Computed values

W<sub>2</sub>CaSrO<sub>6</sub> (P4/mmm, No. 123) was studied in AM05, where its calculated band gap equals 0.00 eV.